{"compound": "AlAs (F-43m) with Be on 6.25% of the Al sites (1.4×10²¹ cm⁻³)", "system": "periodic array of neutral dopants, at the undoped r2SCAN lattice, no spin-orbit coupling", "method": "DFT-r2SCAN", "remark": "the same calculation in HSE06 missed its lab check", "m_opt (pristine host, rigid-band model, equal hole density) [mₑ]": 0.578, "bare plasma frequency ωp of the pristine host under rigid-band p-type doping to the same carrier density [eV]": 1.80}
{"compound": "H in-diffusion at Al/Ru-terminated RuAl(110)", "system": "the most weakly bound atom of an adsorbed layer of 10.5 H atoms/nm² (8 per cell), with the others left on the surface, from its most stable site on the surface to that up to 2.15 Å deep, no tunneling", "method": "RPBE + harmonic transition-state theory on rescaled rev-vdW-DF2 geometries and vibrations", "remark": "not checked against measurements", "log10 k (k in s⁻¹) at 200 °C": 2.3, "log10 k (k in s⁻¹) at 300 °C": 4.2, "log10 k (k in s⁻¹) at 400 °C": 5.5}
{"compound": "a-InGaZnO4 (cooling rate 3 K/ps)", "system": "O atom (bonded to 2 In and 1 Zn; to 3 In without the defect; 2.07 Å from the defect) at an O vacancy (charge +2; the missing O was bonded to 2 In, 1 Ga and 1 Zn; nearest metals Zn at 2.3 Å, Ga at 2.3 Å, In at 2.4 Å, In at 2.4 Å and Zn at 3.7 Å)", "method": "HSE06 on r²SCAN geometries", "remark": "such values missed their lab check; a learned potential made the glass", "nuclear quadrupole coupling constant C_Q of ¹⁷O [MHz]": 5.01}
{"compound": "clean (100) facet of the cubic polymorph of TaN (distorted structure)", "system": "C atom (bonded to 2 O and C, and to Ta of the surface) of intact adsorbed CF3COOH, coverage 0.65 per nm²", "method": "r²SCAN+rVV10", "remark": "the thin slab distorts; the surface is metastable, as it has a lower form", "d_min(C–O) [Å]": 1.40, "longest C–O bond length [Å]": 1.52, "length of the C–C bond [Å]": 1.52, "interatomic distance of the C-Ta bond (adsorbate to substrate) [Å]": 2.27, "height h above the top non-H atom of the adsorbate-free slab [Å]": 1.4}
{"compound": "aqueous-phase scission of the zirconium–oxygen bond in Zr(OH)F2-OZr(OH)3 (a molecular model for ZrO2) by the OH⁻ ion", "system": "3 further explicit waters, etchant at 1 mol/L, hydrolysis", "method": "r²SCAN-D4/SMD//B3LYP-D4", "remark": "this method missed its lab check; the change with temperature is unreliable; the metal has fewer neighbors than in many solids, so may react far more easily than its film; the metal may hold too few waters; ωB97M-V's barriers on metals are below measured ones; forms with a further bridge, which can be much lower, were left out", "log10 of the Eyring rate constant per bond (s⁻¹) at 80 °C and 1 M etchant": 4.6}
{"compound": "NiGe (nickel germanide)", "space_group": "Pnma", "system": "MnP-type structure, axes b < a < c, in shear on (010) along [001], other stresses relaxed", "method": "DFT-r2SCAN", "small-strain shear modulus [GPa]": 82}
{"compound": "surface reaction HCOOH(ads) → HCOO(ads) + H(ads) on Ru(10-15) precovered with 1.8 ethylcyclopentadienyl groups per nm²", "system": "1.69 nm² cell", "method": "harmonic transition-state theory on rev-vdW-DF2", "remark": "this method missed its lab check on clean surfaces' barriers", "log10 of the reverse rate coefficient in s⁻¹ per surface site at 300 °C, for unit coverages of the reacting species": -2.5}
{"compound": "quartz (silicon dioxide)", "space_group": "P3221", "system": "Na_i–Ge_Si complex, net spin 0 μB at charge +1 and 1 μB at charge 0, in a metastable form at charge 0", "method": "DD-r²SCAN", "remark": "one charge is never the lowest (negative U)", "charge-state transition level (0/+) referenced to the VBM [eV]": 7.98, "charge-state transition level (0/+) under the CBM [eV]": 2.60}
{"compound": "loss of one H atom from adsorbed CH3CH2I to the Rh(111) surface, leaving CH2CH2I* and H*, at a CO precoverage of 9.9 per nm²", "system": "1.01 nm² cell", "method": "r²SCAN+rVV10//rev-vdW-DF2", "remark": "the same calculation in rev-vdW-DF2 missed its lab check on clean surfaces' barriers; the slab's lower magnetic state isn't used", "ETS − EIS, with the adsorbed reactant as initial state [eV]": 1.26, "reverse barrier height, Eb,rev, from products at infinite separation on the surface [eV]": 0.53, "TS energy vs. gas-phase reactant [eV]": 0.08, "difference in gas-referenced transition-state energy between the covered and clean surfaces (covered − clean) [eV]": 1.44}
{"compound": "Cu at the Σ3 (111)[1-10] symmetric tilt grain boundary in bcc Ta", "system": "one solute atom per 0.76 nm²", "method": "RPBE", "remark": "the same calculation in r2SCAN missed its lab check", "segregation energy at the most stable site, relative to a substitutional site in bulk Ta (negative = favorable segregation) [eV]": -1.18}
{"compound": "the reaction CH2OH* → HCHO* + H* on Al-terminated Ni2Al3(10-11)", "method": "RPBE//rev-vdW-DF2", "ETS − EIS, with the adsorbed reactant as initial state [eV]": 0.63}
{"compound": "reaction (Cp)* → cyclo[CCHCHCHCH]* + H* on Ir(211) precovered with 5.5 O per nm²", "system": "1.09 nm² cell", "method": "harmonic transition-state theory on RPBE//rev-vdW-DF2", "log10 of the rate constant of the forward reaction in s⁻¹ at 200 °C": 4.2, "log10 of the rate constant of the forward reaction in s⁻¹ at 300 °C": 5.9, "log10 of the rate constant of the forward reaction in s⁻¹ at 400 °C": 7.1, "log10 of the reverse rate coefficient in s⁻¹ per surface site at 300 °C, for unit coverages of the reacting species": 7.9}
{"compound": "amorphous In-Ga-Zn oxide (In:Ga:Zn = 3:2:1)", "system": "O atom (bonded to 3 In; 2.99 Å from the defect) at an O vacancy (charge +2; the missing O was bonded to 4 In; nearest metals In at 2.3 Å, In at 2.5 Å, In at 2.6 Å, In at 2.9 Å and In at 3.2 Å)", "method": "DFT-r2SCAN", "remark": "such values missed their lab check; a learned potential made the glass; the sign means little, as η is near 1", "nuclear quadrupole coupling constant C_Q of ¹⁷O [MHz]": 5.03, "asymmetry parameter η of the electric field gradient tensor": 0.94}
{"compound": "aqueous first transition state for cleaving the Si-O bond of Si(OSiH3)(OH)2-OSiH3 (a SiO2 cluster) by acid hydrolysis involving H3O⁺", "system": "4 further explicit waters, etchant at 1 mol/L, associative path; at this point: Si-O forms", "method": "B3LYP-D4/C-PCM", "silicon–oxygen separation along the bond to the leaving group [Å]": 1.652, "absolute value of the imaginary frequency [1/cm]": 86, "length of the partially formed Si-O bond [Å]": 2.229, "∠(forming bond, bond to LG) [deg]": 80}
{"compound": "CuAl2 (copper dialuminide)", "space_group": "I4/mcm", "system": "freestanding 0.75 nm (101) film, 12 atomic layers, both faces Al-terminated and cut 0.34 Å above the next Cu layer, with 4.3 N atoms/nm² adsorbed in an ordered layer on the top face", "method": "DFT-r2SCAN", "remark": "partly reconstructed from the ideal cut", "adsorption height of N relative to the highest film atom [Å]": -0.40, "shortest N(ads)–Al interatomic distance [Å]": 1.82, "shortest N(ads)–Cu interatomic distance [Å]": 2.12}
{"compound": "free-standing (101) slab of tetragonal (P42/nmc) HfO2 with 6 cation layers", "system": "indexed on a 3.6 × 3.6 × 5.2 Å cell, with 2 H2O taken up on each face, doped with 2 Y for Hf and 1 O vacancy per 45 Å² cell, dopants in the outermost cation layer at the face with the lower vacuum level before doping", "method": "PBEsol on r²SCAN+rVV10 geometries", "remark": "the same calculation in r2SCAN+rVV10 missed its lab check; includes the doped film's leaving its phase; the doped film is only metastable with the dopants in the middle", "ΔE_seg of Y from the middle of the slab (favorable if < 0) [eV per Y]": -0.258}
{"compound": "diamond-cubic germanium", "system": "Ta_Ge center, charge +1, Ta relaxed off the site, like an interstitial beside a vacancy, no free-carrier scattering, 1e20 defects/cm³", "method": "HSE06 (partly with r²SCAN force constants) + T-matrix and Boltzmann transport", "remark": "the same calculation in r2SCAN missed its lab check on dopants that give free carriers; from a small supercell, whose images affect the defect strongly", "average phonon-defect scattering rate at 0.5 THz due to the mass difference only [ns⁻¹]": 0.025, "average phonon-defect scattering rate at 1 THz due to the mass difference only [ns⁻¹]": 0.56, "average phonon-defect scattering rate at 1.5 THz due to the mass difference only [ns⁻¹]": 6.8, "average phonon-defect scattering rate at 2 THz due to the mass difference only [ns⁻¹]": 57, "average phonon-defect scattering rate at 3 THz due to the mass difference only [ns⁻¹]": 21, "average phonon-defect scattering rate at 4 THz due to the mass difference only [ns⁻¹]": 9.0}
{"compound": "a free-standing (-111) film of 6 cation layers cut from monoclinic (P21/c) Hf0.5Zr0.5O2", "system": "Hf and Zr in alternate planes, 2×1 cell, bare, doped with 2 La for Hf and 1 O vacancy per 88 Å² cell, dopants in the middle layers", "method": "r²SCAN+rVV10", "remark": "not checked against measurements", "energy of solution of lanthanum from hexagonal La2O3, forming monoclinic HfO2 [eV per La]": 1.120, "size of the change in the vacuum-level discontinuity caused by doping [eV]": 0.34}
{"compound": "clean Al(111)", "system": "reaction OH* → O* + H* (ligand's decomposition on a metal; following H2O → OH* + H), 1.10 nm² cell", "method": "transition-state theory on r²SCAN+rVV10", "remark": "not checked against measurements", "common logarithm of the reaction rate constant over the barrier (s⁻¹) at T = 100 °C": 3.2, "common logarithm of the reaction rate constant over the barrier (s⁻¹) at T = 200 °C": 5.3, "common logarithm of the reaction rate constant over the barrier (s⁻¹) at T = 300 °C": 6.7, "common logarithm of the reaction rate constant over the barrier (s⁻¹) at T = 400 °C": 7.6}
{"compound": "gaseous AlMe3(NHMe2)", "system": "name: (dimethylamine)trimethylaluminium", "method": "binary-encounter-Bethe (BEB) theory on Hartree-Fock orbitals with an ωB97M-V threshold", "remark": "this method missed its lab check", "maximum total electron-impact ionization cross section [Å²]": 20.5}
{"compound": "initially bare bixbyite Y2O3(111), after replacing 3.1 O per nm² by 2 Br each", "system": "1.94 nm² cell", "method": "HSE06//r²SCAN+rVV10", "remark": "a rebuilt layer, which a real surface needn't reach", "HOMO level of the slab's upper half relative to vacuum [eV]": -7.93, "lowest unoccupied eigenvalue of the upper half of the slab, aligned to the vacuum level [eV]": -2.79}
{"compound": "zinc blende indium(III) phosphide", "system": "H_i–N_P complex, charge 0, C3v symmetry, local vibrational mode: the 2nd highest of 4, a bend or wag of H across its bond to N, 2-fold degenerate", "method": "DFT-r2SCAN", "fractional contribution of the defect's hydrogen atom to the kinetic energy of the mode": 0.95, "fractional contribution of the defect's nitrogen atom to the kinetic energy of the mode": 0.04}
{"compound": "Mo3Al", "space_group": "Pm-3n", "system": "Cr3Si-type structure, in tension along [111], other stresses relaxed", "method": "DFT-r2SCAN", "lateral strain in the [1-10] direction at 15% elongation [%]": -3.6, "lateral strain in the [1-10] direction at 17.5% elongation [%]": -4.1, "lateral strain in the [1-10] direction at 20% elongation [%]": -4.7, "lateral strain in the [1-10] direction at 22.5% elongation [%]": -5.2, "lateral strain in the [1-10] direction at 25% elongation [%]": -5.8}
{"compound": "m-zirconium oxide", "system": "Si_Zr–F_O complex, charge -1, on the O site with 4 Zr at 2.15 to 2.27 Å, atom: Zr with 6 O at 2.01 to 2.22 Å and 1 F at 2.21 Å, 2.2 Å from the defect", "method": "PBEsol ΔSCF on r²SCAN geometries", "remark": "such values missed their lab check, which had only other elements; less sure, as charge may have moved towards the hole", "ΔBE(Zr 3d) vs. defect-free bulk [eV]": -0.45}